Simulation summary

amorphous Si₄₆N₃₂C₂₆H₂₈ (SiCN:H, [H] = 21 at.%), reaction Si-H + H2 → Si-H + H2 of one molecule with one Si-H bond, one typical 1.46 Å Si–H bond, bonded neighbours: 1 H and 3 N for the target Si, 1 Si for the outgoing H by r2SCAN+rVV10 (remark: this method missed its lab check on reaction energies; the glass is a bond-switching model; this glass's gap and easiest reactions may be those of defects; an exchange, so it measures only a rearrangement of the glass) => ΔE_rxn (vs. free molecule + empty glass, by-product removed to the gas phase, negative = favourable) 0.00 eV